First-principles data

clean C54 TiSi₂(001) surface, surface Ti atom (bonded to H and 8 Si; level with the adsorbate-free surface's top heavy atom) beside intact adsorbed SiH3Cl, coverage 0.64 × 10¹⁴ cm⁻² by r2SCAN+rVV10 (remark: the thin slab distorts; the surface is metastable, as it has a lower form; at best metastable, as a reacted form is lower) → length of the Ti–H bond 1.94 Å, shortest Ti–Si bond 2.59 Å, longest Ti–Si bond length 2.84 Å